DFT results

| Formula | Space group | Functional | Remark | E_mix (ref. CaB2SnO6 and CaAl2SnO6, both R-3) [meV/atom] |
|---|---|---|---|---|
| AlBCaO6Sn | R3 | PBEsol | doubtful: the cell and its end members may not have kept one structure | 151.8 |